DFT results

Calculations on Ti12O23(O2) [No. 12] with HSE06 yield a theoretical band gap of 3.89 eV.
Calculations on PdTi7Si16O48 [No. 1] with r2SCANh yield a theoretical band gap of 2.30 eV.
Calculations on K3Au3Br8 [No. 15] with HSE06 yield a theoretical band gap of 0.83 eV.
With r2SCAN, we obtain for Zn3WO6 [No. 205] a theoretical band gap of 2.98 eV.
With r2SCAN+rVV10, we obtain for ordered W0.5Mo0.5O3 [No. 14] a theoretical band gap of 2.17 eV.
Calculations on Mg2AuO2Cl [R-3m] with r2SCAN yield a theoretical band gap of 2.53 eV.
Calculations on La8AuGaAl6O24 [No. 2] with r2SCANh yield a theoretical band gap of 2.06 eV.
Calculations on Ga4Sb3Se4 [No. 149] with HSE06 yield a theoretical band gap of 0.75 eV.